[PET-OMat-S (machine-learned potential)] L10 NiFe (110), t_film = 5.2 Å: γ_surf = 2.49 J m-2
[LDA] dhcp Ag (0001), t_film = 16.4 Å (remark: doubtful: it includes the strain energy of another functional's geometry): γ_surf = 1.17 J m-2; vs measured: Ag (Fm-3m): mean surface energy 1.12 J/m² (polycrystal)
[CHGNet 0.3.0 (machine-learned potential)] V2ZnAl [P4/mmm], (110) surface, 9.1 Å film: γ_surf = 1.20 J m-2
[LDA] monoclinic MoP2 (100) [C2/m, No. 12], t_film = 11.1 Å (remark: doubtful: it includes the strain energy of another functional's geometry): γ_surf = 1.83 J m-2